Calculated properties

r²SCAN-D4//ωB97X-D3(BJ) run on the reactant complex of the gas-phase protolysis Rh(acac)(cod) + (CH3)2NNH2 → Rh(CH3N(CH3)NH)(cod) + Hacac, singlet; Hacac: acetylacetone (enol), acac: acetylacetonate, cod: 1,5-cyclooctadiene (remark: not checked against measurements) finished: enthalpy at 298 K relative to the separated reactants = -23.0 kJ/mol
PW6B95-D3(BJ)//ωB97X-D3(BJ) run on reactant complex of the gas-phase protolysis Ir(acac)(cod) + (CH3)3CNH2 → Ir((CH3)3CNH)(cod) + Hacac, singlet; Hacac: acetylacetone (enol), acac: acetylacetonate, cod: 1,5-cyclooctadiene (remark: not checked against measurements) finished: enthalpy at 298 K relative to the separated reactants = -20.7 kJ/mol
r²SCAN-D4//ωB97X-D3(BJ) run on intermediate of the gas-phase oxidative addition Rh(MeCp) + PH3 → RhH(MeCp)(PH2), triplet, with both the old and the new bonds (remark: not checked against measurements) finished: enthalpy at 298 K relative to the separated reactants = -161.8 kJ/mol
r²SCAN-D4//ωB97X-D3(BJ) run on an intermediate of the gas-phase ligand exchange RhCl(CO)2 + Ga(CH3)3 → Rh(CH3)(CO)2 + Ga(CH3)2Cl, singlet, with both the old and the new bonds (remark: not checked against measurements) finished: enthalpy at 298 K relative to the separated reactants = -137.0 kJ/mol
ωB97M-V//ωB97X-D3(BJ) run on NiCl2···H2O2 precursor complex on the gas-phase protolysis pathway to Ni(OOH)Cl + HCl, triplet (remark: not checked against measurements) finished: enthalpy at 298 K relative to the separated reactants = -79.9 kJ/mol
PW6B95-D3(BJ)//ωB97X-D3(BJ) run on the product complex of the gas-phase ligand exchange HfF4 + GeH4 → HfHF3 + GeH3F, singlet (remark: not checked against measurements) finished: enthalpy at 298 K relative to the separated reactants = 99.4 kJ/mol
r²SCAN-D4//ωB97X-D3(BJ) run on Al(NH2)F2···NH3 precursor complex on the gas-phase protolysis pathway to Al(NH2)2F + HF, singlet (remark: not checked against measurements) finished: enthalpy at 298 K relative to the separated reactants = -134.1 kJ/mol
ωB97M-V//ωB97X-D3(BJ) run on complex of Ru(C2H5)Cl(CO)3 with Zn(C2H5)Cl formed when RuCl2(CO)3 and Zn(C2H5)2 exchange ligands in the gas phase, singlet (remark: not checked against measurements) finished: enthalpy at 298 K relative to the separated reactants = -227.7 kJ/mol